Calculated properties

Cr$_{2}$W$_{3}$VB$_{4}$ (C2), neutral W vacancy defect (Va$_\text{W}$) (site 1 of 2), supercell of 30 atoms by PBEsol (remark: doubtful: it relaxed to a cell whose proportions differ from the given one's by over 8%) → electronic density of states near the Fermi level (within about 0.4 eV) 0.483 states/eV per atom
Hf$_{2}$CaSrO$_{6}$ (Imm2), neutral O self-interstitial (O$_\text{i}$), relative to the pure elements, supercell of 30 atoms by r2SCAN → ΔE$_{f}$ 0.88 eV
MnNi3 (P63/mmc), (0001) surface, 6.1 Å film by AM05 → E$_{vac}$ − E$_{F}$ 4.54 eV
Cd$_{4}$S$_{3}$Se(010) slab (C2/m), 9.6 Å slab by r2SCAN → E$_{vac}$ − E$_{F}$ 5.04 eV
SnGeBi$_{4}$Se$_{8}$ (Cm), two-dimensional (2D) nanosheet, number of layers: 1 by HSE06+D3(BJ) → calculated band gap 0.26 eV
Bi$_{4}$Au$_{3}$AgSr$_{4}$ (P-43m) by HSE06 → formation enthalpy -0.73 eV atom⁻¹
Zn$_{11}$MgY (P1), two widely spaced dopants by HSE06 → electronic density of states near the Fermi level (within about 0.4 eV) 0.197 states/eV per atom
Ga$_{2}$Ag$_{7}$Au$_{2}$(010) slab (C2/m), 4.0 Å slab by r2SCAN+SOC (remark: doubtful) → E$_{vac}$ − E$_{F}$ 4.26 eV
Zr$_{5}$InN$_{4}$ (C2/m) by r2SCAN → mass density 7.033 g/cc, b lattice parameter 3.291 Å, lattice parameter c 6.615 Å, ∠(a, c) of the conventional cell 103.6 °, mean separation ⟨d⟩ between zirconium and its 3 closest neighbors 2.287 Å
Sn$_{2}$AuPd$_{8}$ (P-1) by r2SCAN → unit cell dimension a 4.110 Å, b lattice parameter 6.487 Å, lattice parameter c 7.358 Å
Al$_{5}$P$_{4}$Sb(100) slab (I-4), 8.8 Å slab by HSE06 → valence band maximum below the vacuum level 4.97 eV
BiSBr (P21/m), sheet, 2 layers by LDA → conduction band minimum below the vacuum level 5.58 eV
Ni$_{2}$PtCoSi$_{5}$ (P3m1) by MACE-MPA-0 (machine-learned potential) (remark: without LO-TO splitting) → top zone-centre optical mode 371 cm-1
RbKBrI (P4/mmm), (110) surface, 13.8 Å film by r2SCAN → conduction band minimum below the vacuum level 1.30 eV
PbAgBr$_{3}$ (Pm), neutral Pb vacancy defect (Vac$_\text{Pb}$), supercell of 35 atoms by r2SCAN (remark: doubtful) → total spin moment per cell 2 μ_B
L12 Rh$_{3}$Ta (Pm-3m), vanadium-for-Rh substitution, substitution level 1/24 by PBEsol → electronic density of states near the Fermi level (within about 0.4 eV) 0.621 states/eV per atom, spin polarization near E$_{F}$ 1.18 %, total spin moment per cell 0.928 μ_B, maximum spin magnetic moment on a single atom 0.737 μ_B